First-principles data

compound; symmetry; method; remark; formation energy [eV/atom]; lab value
Al6HfY; P-6m2; r²SCAN+SOC; -; -0.39; -
AgAu; Fd-3m; rSCAN; doubtful: it includes the strain energy of another functional's geometry; -0.05; Ag0.5Au0.5 (alloy, Fm-3m): formation enthalpy = -0.95 kcal/mol (solid solution)
InVTiC; P-6m2; PET-OMAD-S (machine-learned potential); -; -0.59; -
Al3GaP2Sb2; P-4m2; PBEsol; -; -0.29; -
InZn2Nb3; P4/mmm; LDA; doubtful: it includes the strain energy of another functional's geometry; -0.04; -
Sr6ZrSe8; Fm-3m; LDA; doubtful: it includes the strain energy of another functional's geometry; -1.92; -
chalcopyrite lithium thioindate; I-42d; TM; -; -1.01; -
ZnPdCa; Imma; PET-OMat-S (machine-learned potential); -; -0.59; -
IrKS2; R3m; PBEsol; -; -0.76; -
ScAgSiSe4; I-4; MS1; -; -0.75; -
BAl2PAs2; Immm; PBEsol; -; 0.20; -
Cd2SnSiBi4; I-4; SevenNet-l3i5 (machine-learned potential); -; 0.15; -
Au2CaGe2; I4/mmm; HSE06; -; -0.43; -
AuKS2; P4/mbm; LDA; doubtful: it includes the strain energy of another functional's geometry; -0.66; -
Al4InP5; R3m; PET-OMat-S (machine-learned potential); -; -0.53; -
YInF4; C2/c; r2SCAN; -; -3.52; -